Simulation summary

When the (0001) 1SSF(3,1) in SiC (silicon carbide) in P6_3mc, No. 186 (4H polytype, Zhdanov numbers counted towards the Si face, under 3% compressive strain along the plane's normal, counting the work against that constant stress, repeated every 49 Å) is calculated with DFT (r2SCAN) (remark: not checked against measurements), the calculated band gap of the unfaulted crystal is 2.477 eV.